Computed values

When Al2BN3 (Cmc2_1) is calculated with a fit to the RPA's screening (on r2SCAN's bands), the inverse range of the screening is 1.46 Å⁻¹.